Compound  Case  Functional  Remark  Activation barrier (from the adsorbed state) [eV]
α-cristobalite SiO₂(101) terminated by 4.9 non-geminal single silanol groups per nm²  reaction O-Zr(NEtMe)3* + O3 → O-Zr(NEtMe)2(NMeCHMe-OOOH)* (oxidant's insertion; following O-H* + Zr(NEtMe)4 → O-Zr(NEtMe)3* + HNEtMe; the grafted Zr is bonded to one O and one OH of the surface), in-plane supercell area 1.63 nm²  rev-vdW-DF2//r²SCAN+rVV10  not checked against measurements; a higher saddle may lie on the way; a spin crossing wasn't calculated; an electron probably moves on adsorption; its electronic state is in doubt; one determinant describes ozone poorly; the surface has already gained unpaired spins  0.30